First-principles data

According to r²SCAN+D3(BJ), GaAlTeS (space group P3m1) has a volume of 26.0 Å³ per atom.